Simulation summary

amorphous Na2Si2O5, one He atom, at one cell's bottleneck, in a ring of 4 Na, 1 Si and 5 O atoms, centred 1.21 Å from the nearest atom of the undisturbed glass, closest contact He to Na 1.92 Å, at the transition state | r2SCAN+rVV10 (remark: a learned potential made the glass; bonds of the glass change) | Bader charge on He -0.02 e | maximum host-atom displacement 0.78 angstrom | energy cost of deforming the glass 0.26 eV
amorphous SiOₓ with x = 1.75 (modelled as Si40O70), one He atom, at one cell's bottleneck, in a ring of 8 Si and 8 O atoms, centred 2.39 Å from the nearest atom of the undisturbed glass, closest contact He to O 2.48 Å, at the transition state | r2SCAN+rVV10 (remark: the glass is a bond-switching model) | Bader charge on He -0.01 e | maximum host-atom displacement 0.10 angstrom | energy cost of deforming the glass 0.01 eV